Calculated properties

compound  symmetry  system  theory  remark  electron affinity [eV]
ordered GeSe0.5Te0.5  R3m  two-dimensional (2D) nanosheet, 1-layer-thick film  MGGAC  doubtful  3.45
alpha-UO3(10-10) slab  P-3m1  13.0-Å-thick slab  DFT-PBEsol  -  5.62
ordered In0.25Al0.75P0.25As0.75(11-20) slab  P3m1  8.1-Å-thick slab  HISS  -  3.51
sodium gallium germanide Na5GaGe2  P2_1/m  (100) face, 11.1-Å-thick slab  HISS  -  2.36
perovskite CaSnO3(100) slab  -  5.7-Å-thick slab  DFT (LDA)  -  4.02
lanthanum niobium oxide LaNbO4  Cmc2_1  (010) face, 14.6-Å-thick slab  HSEsol  -  2.81
Cs3RbK2Sb2  P3m1  (11-20) surface, 9.2 Å film  hybrid DFT (HSE06)  -  2.21
AgPS(100) slab  Pnma  5.9-Å-thick slab  MS-B86bl  -  4.29
alpha-RuP4(010) slab  P2_1/c  11.6-Å-thick slab  r2SCAN+rVV10  -  4.95
silver hafnium chloride Ag2HfCl6  P-31m  two-dimensional (2D) nanosheet, number of layers: 3  rVV10  -  4.53
LaVO4  I41/a  (001) surface, 11.9 Å film  DFT (LDA)  -  4.09
In4Ga2Te3Se3  Cm  two-dimensional (2D) nanosheet, 1-layer-thick film  DFT (LDA)  doubtful  4.28
barium magnesium germanide BaMgGe  P2_13  (110) face, 10.2-Å-thick slab  HSE12s  -  2.04
Ge2AlTaO6  R3  two-dimensional (2D) nanosheet, number of layers: 2  hybrid DFT (HSE06)  doubtful  2.68
PbSn2Se2Te(11-20) slab  P3m1  4.3-Å-thick slab  rev-vdW-DF2  -  3.75
NaCNS(110) slab  Pnma  9.6-Å-thick slab  TASK  -  0.68